First-principles data

In₈P₄As₃Sb in P3m1 | r²SCAN-L | computed band-gap energy 0.00 eV
NbMo5 in Cmmm | HSE03 | computed band-gap energy 0.00 eV
Sc₃In₂GaN₆ (scandium indium gallium nitride) in P3m1, +1.12% shear, axes [11̄00] and [0001] | GW (G0W0 from HSE06) | computed band-gap energy 2.49 eV
K₄InIBr₄ in I4/m | HSE06 | computed band-gap energy 3.36 eV